Within PBEsol, the band of the O-H stretch of hydrogen-bonded OH bonded to two Hf (the lower in wavenumber of 2 such; one mode per cell) at the reacting site after the step O-H* + MoOCl4 → O-MoOCl3* + HCl on hydroxylated (-111) face of monoclinic-phase HfO2 with singly coordinated OH at 2.3 nm⁻² and bridging OH at 2.3 nm⁻² (1.3 nm² per periodic cell) (remark: such values missed their lab check in r2SCAN+rVV10; other bonds also changed, which the equation doesn't show; the product may have lower forms) is found to have a vibrational frequency in the harmonic approximation of 3114 cm^-1.

the [Hf(C6H5O3)(OH)5]²⁻ anion in water (octahedral, singlet, ligand bound by 1 phenolic O; ligand, in any protonation state: maltolate) was studied in ωB97M-V/SMD//B3LYP-D4 with no outer waters, where its highest occupied MO energy equals -8.078 eV, its LUMO energy (may be a diffuse state) equals 0.902 eV, its continuum solvation energy equals -881.6 kJ mol⁻¹ and its molecular dipole moment referenced to the center of mass equals 16.65 D.

Within RPBE//rev-vdW-DF2, adsorbed SiHCl2 on Si-terminated NiSi2(111) carrying 8.7 pre-adsorbed Cl per nm² (slab cell with a surface area of 1.15 nm²) (remark: the same calculation in rev-vdW-DF2 missed its lab check on clean surfaces; the surface itself rearranges; an adsorbed state may be short-lived) is found to have an energy of formation from HCl(g), SiH4(g) and H2(g) of 0.54 eV and an adsorption energy difference from the bare surface (positive if weaker) of 2.18 eV.

Within rev-vdW-DF2, Mo(CH2CHCH2)Cp(CO)2 adsorbed on Mo(110) precovered with 9.1 CO per nm² (slab cell with a surface area of 1.75 nm²) is found to have an adsorbate Mo–H bond length of 1.94 Å, a largest C-C bond length inside the adsorbate of 1.49 Å and a longest C-O bond length in the adsorbate of 1.34 Å.

The etch step (*F)(*O)2(*OH)GaF2 → the surface without it + GaF3(g) (GaF3 leaving; once the site has reacted with 3 HF) on β-Ga2O3(010) surface without terminating groups (A_cell = 1.37 nm²) was studied in r2SCAN+rVV10 (remark: it's only for a move to another site; the saddle may be that of another motion; the surface is metastable, as it has a lower form), where its ZPE correction to Ea equals -0.03 eV.

Within rev-vdW-DF2, the reaction Ir(C2H4)2(acac)* → Ir(CH3C(O)CC(CH3)O)(C2H4)2* + H* on Ir(211) precovered with 2.2 Si per nm² (1.82 nm² cell, acac: acetylacetonate) (remark: this method missed its lab check on clean surfaces' barriers) is found to have an energy of the activated complex relative to the reactant in the gas phase of -3.02 eV.

Within LAK on r2SCAN geometries, an O atom (bonded to 4 In; 2.84 Å from the defect) at an O vacancy holding two H (charge +2; as one H on metal and a hydroxyl; the missing O was bonded to 3 In; nearest metals In at 2.2 Å, In at 2.3 Å, In at 2.4 Å, In at 3.2 Å and In at 3.2 Å) in non-crystalline In2O3 (remark: such values missed their lab check; a learned potential made the glass) is found to have a NQCC C_Q for ¹⁷O of -2.05 MHz.

Within r2SCAN on HSE06 geometries, Fe at the Ge position in rutile germanium(IV) oxide [P4_2/mnm] (charge 0, spin 1, about D2h symmetry, nucleus: Ge with 6 O at 1.87 to 1.91 Å, 2.86 Å from the atom with the most spin, mean of 2 alike) is found to have an e²qQ/h of ⁷³Ge of 18.6 MHz and a ∫(ρ↑ − ρ↓) dV over the atom's Voronoi cell of -0.002 electrons.

Within LC-ωPBE-D3(BJ)/SMD//B3LYP-D4, the aqueous oxidation of the Si-H bond of Si(SiH3)(PH2)(OH)-H (a cluster model of silicon with phosphorus) by peracetic acid (reactants plus 3 explicit H2O, etchant conc. 1 M, multistep oxidative route) (remark: this method missed its lab check; in ωB97M-V/SMD it lies below a neighboring minimum, so is no barrier from that side) is found to have a relative Gibbs energy of TS1 (Si-O bond forming and H transfer, 25 °C, separated reactants taken as zero) of 66.5 kJ mol⁻¹.

An O atom (bonded to 1 Ga and 3 Zn; 3.35 Å from the defect) at an O vacancy (charge 0; the missing O was bonded to 2 Ga and 1 Zn; nearest metals Ga at 1.6 Å, Ga at 1.7 Å, Zn at 2.7 Å, Ga at 3.4 Å and Zn at 3.5 Å) in amorphous InGaZnO_x (In/Ga/Zn molar ratio 2/3/1) was studied in r2SCAN (remark: such values missed their lab check; a learned potential made the glass; the sign means little, as η is near 1), where its NQCC C_Q for ¹⁷O equals -2.54 MHz and its η (EFG) equals 0.97.

Within harmonic transition-state theory on RPBE//rev-vdW-DF2, the reaction tmm* → CH2C(CH)CH2* + H* on Hf/N-terminated HfN(100) (tmm: trimethylenemethane) is found to have a log10 of the forward rate constant in s⁻¹ at 200 °C of -3.5, a log10 of the forward rate constant in s⁻¹ at 300 °C of -0.6, a log10 of the forward rate constant in s⁻¹ at 400 °C of 1.4 and a lg(k_rev/s⁻¹) at 300 °C, site-normalised, unit coverages of 5.2.

Within transition-state theory on PBEsol, a Fe adatom on Zr(0001) (remark: the same calculation in r2SCAN+rVV10 missed its lab check on barriers; the adatom is metastable, as it's lower once it enters or rearranges the surface; functionals disagree on its spin) is found to have a site-to-site jump frequency per path along the easiest direction at 25 °C of 130000 s⁻¹, a site-to-site jump frequency per path along the easiest direction at 100 °C of 4.1e+06 s⁻¹, a site-to-site jump frequency per path along the easiest direction at 250 °C of 2e+08 s⁻¹ and a site-to-site jump frequency per path along the easiest direction at 400 °C of 1.8e+09 s⁻¹.